second intermediate in the aqueous cleavage of the Ge-Ge bond of Ge(OH)2F-GeH3 (a cluster model of germanium) by water, 3 further explicit waters, in pure water, associative path; at this point: with the bond broken and a new group on the center | ωB97M-V/SMD//B3LYP-D4 | IAO charge on the central Ge atom: 1.86 e | net atomic charge of the leaving Ge from IAO population analysis: -0.34 e